Calculated properties

| Formula | System | Method | Remark | Result |
|---|---|---|---|---|
| Cl2 adsorbed on α-quartz SiO2(0001) with 9.7 geminal silanols per nm² | coverage 0.70 per nm², intact | r2SCAN+rVV10 | - | deformation energy of the surface 0.01 eV; deformation energy of the adsorbate 0.00 eV; interaction energy of the deformed adsorbate and surface -0.29 eV; nonlocal dispersion term of the adsorption energy -0.15 eV; zero-point energy change on adsorption 0.01 eV; highest harmonic wavenumber of the adsorbate 542 cm-1 |
| SiMe3(OMe) adsorbed on amorphous Al2O3 with 7.2 OH per nm² | adsorbed as the whole molecule, 0.90 per square nanometre | r2SCAN+rVV10 | one small patch, and a learned potential made the glass; the surface is metastable, as it has a lower form | deformation energy of the surface 0.55 eV; deformation energy of the adsorbate 0.23 eV; interaction energy of the deformed adsorbate and surface -1.97 eV; nonlocal dispersion term of the adsorption energy -0.42 eV |
| NO adsorbed on CH3-terminated Si(111), with one CH3 on each top Si atom | adsorbed as the whole molecule, 0.87 per square nanometre | r2SCAN+rVV10 | the gap nearly closes, so it's sensitive to the cell and method; at best metastable, as a reacted form is lower in r2SCAN+rVV10 | deformation energy of the surface 0.00 eV; deformation energy of the adsorbate 0.00 eV; interaction energy of the deformed adsorbate and surface -0.11 eV; nonlocal dispersion term of the adsorption energy -0.07 eV; zero-point energy change on adsorption 0.01 eV; highest harmonic wavenumber of the adsorbate 1922 cm-1 |
| adsorption system of PCl3 on hydroxylated TiO2(001) (anatase), 4.7 terminal OH nm^-2 | adsorbed as the whole molecule, 0.78 per square nanometre | r2SCAN+rVV10 | the real surface's reconstruction is left out | deformation energy of the surface 0.01 eV; deformation energy of the adsorbate 0.01 eV; interaction energy of the deformed adsorbate and surface -0.56 eV; nonlocal dispersion term of the adsorption energy -0.30 eV; zero-point energy change on adsorption 0.02 eV; highest harmonic wavenumber of the adsorbate 504 cm-1 |
| EtSH adsorbed on aminated monoclinic HfO2(001), with 3.8 bridging NH2 and 3.8 bridging OH per nm² | adsorbed as the whole molecule, 0.95 per square nanometre | r2SCAN+rVV10 | the surface is metastable, as it has a lower form | deformation energy of the surface 0.11 eV; deformation energy of the adsorbate 0.01 eV; interaction energy of the deformed adsorbate and surface -0.84 eV; nonlocal dispersion term of the adsorption energy -0.34 eV |
| EtI adsorbed on TiN(111), with a full layer of NH in the places of the next N | adsorbed as the whole molecule, 1.08 per square nanometre | r2SCAN+rVV10 | an idealized termination | deformation energy of the surface 0.03 eV; deformation energy of the adsorbate 0.00 eV; interaction energy of the deformed adsorbate and surface -0.47 eV; nonlocal dispersion term of the adsorption energy -0.29 eV |
| WCl5 adsorbed on bare amorphous InGaZnO4 | coverage 0.86 per nm², intact | r2SCAN+rVV10 | partly dissociated, with a bond stretched by over 18%; one small patch, and a learned potential made the glass; a bond of the surface opens | deformation energy of the surface 3.93 eV; deformation energy of the adsorbate 2.59 eV; interaction energy of the deformed adsorbate and surface -10.48 eV; nonlocal dispersion term of the adsorption energy -0.40 eV; zero-point energy change on adsorption 0.03 eV; highest harmonic wavenumber of the adsorbate 408 cm-1 |
| N adatom on a bare Cu(100) slab | coverage of 0.99 nm⁻² | r2SCAN+rVV10 | - | deformation energy of the surface 0.13 eV; interaction energy of the deformed adsorbate and surface -4.76 eV; nonlocal dispersion term of the adsorption energy -0.13 eV; zero-point energy change on adsorption 0.09 eV; highest harmonic wavenumber of the adsorbate 585 cm-1 |
| ZnEt2 adsorbed on a free monolayer of MoS2 | coverage 0.72 per nm², intact | r2SCAN+rVV10 | - | deformation energy of the surface 0.00 eV; deformation energy of the adsorbate 0.01 eV; interaction energy of the deformed adsorbate and surface -0.52 eV; nonlocal dispersion term of the adsorption energy -0.37 eV |
| SiH2(NEt2)2 adsorbed on bare cubic TaN(100), distorted | coverage 0.65 per nm², intact | r2SCAN+rVV10 | the thin slab distorts; the surface is metastable, as it has a lower form | deformation energy of the surface 0.49 eV; deformation energy of the adsorbate 2.45 eV; interaction energy of the deformed adsorbate and surface -5.93 eV; nonlocal dispersion term of the adsorption energy -1.12 eV |